Computed values

| crystal | symmetry | theory | calculated fundamental gap from G0W0 without electron–hole interaction [eV] |
|---|---|---|---|
| AlMg<sub>2</sub>LiTe<sub>4</sub> | I-42m | G0W0@r2SCAN, before the exciton | 4.08 |
| C<sub>6</sub>ON<sub>4</sub>Se<sub>4</sub> | Cm | G0W0@r2SCAN, before the exciton | 1.96 |